N2OSi2 in Cmc21, temperature: 300
functional: Boltzmann equation in PET-MAD, on a structure that the potential relaxed and DFT didn't
average κ_L at 300 K (MLIP, BTE): 77.01 W m-1 K-1
phonon thermal conductivity in the direction of highest conductivity at 300 K from Boltzmann transport calculations with an ML potential: 80.92 W m-1 K-1
κ_L along the lowest-κ direction at 300 K (MLIP, BTE): 69.61 W m-1 K-1
κ_L,max/κ_L,min at 300 K (MLIP, BTE): 1.16
average isotopically pure lattice thermal conductivity at 300 K (BTE, machine-learning potential): 78.17 W m-1 K-1
average phonon linewidth as a percentage of frequency at 300 K from a BTE calculation with a machine learning potential (MLP): 0.38 %

InO3Ta in R-3
functional: r²SCANh
computed energy gap: 1.8 eV

LaNa2O6Tc in P21
functional: r²SCAN
net magnetization: 0.0 Bohr magnetons per atom

Ba2K2O6Te in C2/c
functional: r²SCAN0, of the electrons alone, at long wavelengths
refractive index anisotropy (Δn): 0.061
index of refraction (n): 1.741

BaN5Ta2Y in P4/mmm
functional: HSEsol
calculated density: 8.92 g/cm^3
decomposition energy (negative if stable): -8 meV per atom

Fe2KO6Sb in R-3, temperature: 300
functional: Boltzmann equation in PET-OMat, on a structure that the potential relaxed and DFT didn't
remark: without scattering by spins
average κ_L at 300 K (MLIP, BTE): 3.88 W m-1 K-1
phonon thermal conductivity in the direction of highest conductivity at 300 K from Boltzmann transport calculations with an ML potential: 5.36 W m-1 K-1
κ_L along the lowest-κ direction at 300 K (MLIP, BTE): 0.90 W m-1 K-1
κ_L,max/κ_L,min at 300 K (MLIP, BTE): 5.95
average isotopically pure lattice thermal conductivity at 300 K (BTE, machine-learning potential): 3.89 W m-1 K-1
lattice thermal conductivity κ_a at 300 K (Boltzmann transport, ML potential): 5.36 W m-1 K-1

(11-1)-oriented B6LiNa5O12 surface in C2
functional: r²SCAN
surface energy σ: 0.4 J m⁻²

Cu14Si4Zn in I-42d
functional: r²SCAN
calculated density: 7.90 g/cm^3
decomposition energy (negative if stable): 16 meV per atom
E_coh: 4.00 eV per atom
DOS at E_F: 0.19 per eV per atom

pyrite-type GeN2
functional: HSE06
computed direct band gap: 4.38 eV

GaGeInN4Zn in I-4, temperature: 300
functional: Boltzmann equation in r²SCAN
directionally averaged lattice contribution to the thermal conductivity at 300 K (DFT, r2SCAN): 56.6 W m-1 K-1
lattice thermal conductivity along the least conductive direction at 300 K (BTE, r2SCAN): 50.79 W m-1 K-1
ratio of κ_L in the most conductive direction to that in the least conductive at 300 K (Boltzmann transport, r²SCAN): 1.17
average phonon broadening relative to mode frequency at 300 K from the BTE with the r2SCAN functional: 0.37 %
fractional contribution of intermode tunnelling to κ_ph at T = 300 K from the phonon Boltzmann equation in r2SCAN: 0.20 %

CsLaS2 in R-3m
functional: r²SCAN+rVV10
calculated density: 4.32 g/cm^3
decomposition energy (negative if stable): -128 meV per atom
E_coh: 4.98 eV per atom

CdGa6As4Se4 in F-43m
functional: r²SCAN+rVV10
net magnetization: 0.0 Bohr magnetons per atom

(10-10)-oriented AlH6Y surface in R-3m
functional: r²SCAN+rVV10
surface energy σ: 0.6 J m⁻²

MnGaSi in I4/mmm
functional: r²SCAN
modulus of elasticity in shear: 89 GPa
modulus of elasticity in tension: 223 GPa

AuO in I41/a
functional: r²SCAN
calculated density: 12.39 g/cm^3
E_coh: 3.21 eV per atom

B2Be2F4H3N3 in P3
functional: r²SCAN+rVV10
formation energy per atom: -2.0 eV per atom

(111)-oriented AlBW MAB phase surface
functional: r²SCAN
surface energy σ: 2.2 J m⁻²

B4LiMg in P6/mmm, spin-orbit: if heavy
functional: anisotropic Eliashberg theory in r²SCAN
anisotropic Eliashberg Tc with the r2SCAN functional (incl. SOC correction, if any): 37.3 K

Co5Hf in P6/mmm
functional: r²SCAN
net magnetization: 1.2 Bohr magnetons per atom

Mg2O12Pb2TlV3 in I41/acd, temperature: 300
functional: r²SCAN+U
lattice thermal conductivity along the most conductive direction at 300 K (BTE, r2SCAN+U): 0.95 W m-1 K-1
average lattice thermal conductivity of the isotopically pure crystal at 300 K (BTE, r2SCAN+U): 0.89 W m-1 K-1
r2SCAN+U BTE 4ph share of heat-carrying phonon scattering at T = 300 K: 16.6 %
r2SCAN+U BTE phonon MFP at 50% thermal conductivity accumulation at 300 K: 1.5 nm
r2SCAN+U phonon thermal conductivity in the a direction at 300 K from Boltzmann transport theory: 0.95 W m-1 K-1
r2SCAN+U phonon thermal conductivity in the b direction at 300 K from the Boltzmann transport equation: 0.95 W m-1 K-1

Sc3ZrON3 in Pm-3m
functional: PBEsol
formation energy per atom: -2.4 eV per atom

Bi3LaSr3 in R3c, temperature: 600, bands: hse06, carriers: electrons, doping: 19
functional: phonons at Γ and the response to a field (r²SCAN+rVV10)
total (electronic + ionic) dielectric constant passed to AMSET: 23.1
effective polar phonon frequency in energy units: 15 meV

CuIn2NaTe4 in I-4
functional: HSE06
computed energy gap: 1.3 eV

Li2BiSbSe2S2 in R-3m
functional: r²SCAN+rVV10
formation energy per atom: -0.8 eV per atom

AlCdSbSe in Pmn21
functional: r²SCAN+rVV10
volume: 29 Å³/atom

N4W2Zr in Pbcn
functional: r²SCAN
calculated density: 10.75 g/cm^3
decomposition energy (negative if stable): -168 meV per atom
E_coh: 6.96 eV per atom

Cd2HgMgS4 in I-42m
functional: HSE06
computed direct band gap: 2.21 eV

MgVO3 in Cmcm
functional: HSE06
remark: without scattering by spins
phonon thermal conductivity along a at 300 K from the BTE with HSE06 force constants: 16.09 W m-1 K-1
phononic thermal conductivity κ_ph parallel to the crystallographic b axis at 300 K from the BTE at the HSE06 level: 12.79 W m-1 K-1
lattice thermal conductivity along the c axis at 300 K (BTE, HSE06): 16.76 W m-1 K-1
orientation-averaged phonon thermal conductivity at 300 K excluding phonon-isotope scattering (BTE with the HSE06 hybrid functional): 15.31 W m-1 K-1
κ_L along the highest-κ_L direction (BTE, HSE06, 300 K): 16.76 W m-1 K-1

ReB2-type B2W
functional: r²SCAN
modulus of elasticity in shear: 275 GPa
modulus of elasticity in tension: 642 GPa

CsAlTe2 in C2/c
functional: HSE06
computed direct band gap: 2.78 eV

H10LiNi6Rh in Cmmm
functional: r²SCAN
volume: 7 Å³/atom

Hf3Ti2Si3B in P63/mcm
functional: r²SCAN
bulk elastic modulus: 161 GPa